DFT results

[DFT (r2SCAN)] bixbyite-type uranium sesquinitride: ωp = 0.49 eV, rms electron group velocity at EF = 0.43 ×10⁵ m/s, product of electrical resistivity ρ and carrier mean free path λ = 95.6 ×10⁻¹⁶ Ω m², spin polarisation of the current = 100 %